First-principles data

| crystal | system | method | remark | result |
|---|---|---|---|---|
| bare ruthenium(0001) | reaction [C6H15O3Si]* + Hf(OtBu)4 → OtBu* + [C6H15O3Si]Hf(OtBu)3* (Hf(OtBu)4 = tetrakis(tert-butoxo)hafnium) at a full inhibitor layer of trimethoxy(propyl)silane (bound by Si(nPr)(OMe)3 → SiC6H15O3* + ½ H2; 1.9 per nm²), less one molecule per cell,, 1.57 nm² periodic slab model | rev-vdW-DF2//r²SCAN+rVV10 | not checked against measurements; other bonds change too | final-state energy with products adsorbed, relative to reactants at infinite separation -1.50 eV |
| OSiO(ads) → SiO(ads) + O(ads) on the Mo(321) surface | - | r²SCAN+rVV10//rev-vdW-DF2 | not checked against measurements | surface reaction energy ΔE, each adsorbate in its own cell -0.87 eV |